Simulation summary

* orthorhombic Cu5Ga6 (Immm): DFT-r2SCAN unscreened Drude plasma energy 7.36 eV, smallest eigenvalue of the unscreened plasma frequency tensor 6.59 eV, lowest plasmon energy 14.10 eV, −Re(ε)/Im(ε) at a wavelength of 633 nm 0.98, absorptance averaged over the solar spectrum in the opaque limit 20 %, visible transmittance T_vis at a film thickness of 10 nm 13 %
* cubic Ag3TiS4 (P-43m): r2SCAN+rVV10 E_f -0.5 eV/atom
* triclinic Ca3C3S (P1): DFT-r2SCAN elastic stiffness C24 6.4 GPa, elastic stiffness C25 -7.6 GPa, elastic stiffness C26 8.9 GPa, elastic stiffness C34 -14.2 GPa, elastic stiffness C35 6.8 GPa, elastic stiffness C36 -8.3 GPa
* monoclinic TiV (P2_1/m): DFT-r2SCAN E_f 0.0 eV/atom
* cubic BaAlGe (P2_13): DFT-r2SCAN mean atomic volume 29 Å³/atom
* RbTlRe2O8 (P-3m1): r2SCAN+rVV10 density of states effective mass for electrons 4.3 m₀, effective density of states in the conduction band at 300 K 2.3e+20 per cm³, energy offset of the second conduction band from the first 0.07 eV, effective mass (holes) 3.6 m₀, density-of-states mass m_d* for holes 7.7 m₀, N_V (300 K) 5.4e+20 per cm³
* LaTa2O6 (C2/m): DFT-r2SCAN visible transmittance T_vis at a film thickness of 10 nm 87 %, hyperbolic bandwidth 1.56 eV, mean imaginary part of the interband dielectric function from 800 to 2500 nm 0.86
* Y2Ge (P-62m): DFT-r2SCAN magnetic moment 0.7 Bohr magnetons per atom
* Fe2Pd3Ag (P4/mmm): DFT-r2SCAN rigidity modulus 47.4 GPa, modulus of elasticity in tension 129 GPa, Poisson's ratio 0.36, calculated density 10.3 g cm⁻³, modulus of hydrostatic compression 158 GPa, universal anisotropy factor A_U 0.84
* monoclinic MgPt6B3 (Cm): DFT-r2SCAN average QTAIM charge of Mg 1.67 e, average QTAIM charge of Pt -0.52 e, average QTAIM charge of B 0.48 e
* Mg2ZrRh (P4mm): DFT-r2SCAN mean atomic volume 20 Å³/atom
* Tl3Sc2SbS6 (C2/m): DFT-HSE06 calculated minimum direct energy gap 1.57 eV, calculated band-gap energy (incl. SOC) 1.03 eV, calculated minimum vertical band gap in the presence of SOC 1.44 eV
* tetragonal Ba2NpMoO6 (I4/m): r2SCAN+U energy above the convex hull 28 meV per atom, calculated density 7.66 g cm⁻³
* Cu3MgFe4O12 (Im-3): r2SCAN+U rigidity modulus 86.0 GPa, modulus of elasticity in tension 226 GPa, Poisson's ratio 0.31, calculated density 5.37 g cm⁻³, modulus of hydrostatic compression 202 GPa, universal anisotropy factor A_U 0.00
* Rb2K3InPb8 (R-3m): r2SCAN shifted to the HSE06 gap+SOC calculated absorption onset relative to the band gap 0.07 eV, direct absorption edge (α = 10 μm⁻¹) 0.59 eV, α at 589 nm (direct transitions only) 53 per μm, ideal solar cell efficiency for a 0.5 μm thick absorber with direct absorption only 7.3 %
* Rb3PbMn2Br9 (P-3m1): r2SCAN+U+rVV10 m_h* (ab plane) 1.1 m₀, m_h* along c 6.7 m₀